Computed values

1. CaLaIrO6 (space group P-31c, trigonal): HSE06 calculated minimum vertical gap between the valence and conduction bands 0.37 eV
2. CaTi4(AsO4)6 (space group R-3, rhombohedral): r2SCAN calculated minimum vertical gap between the valence and conduction bands 3.55 eV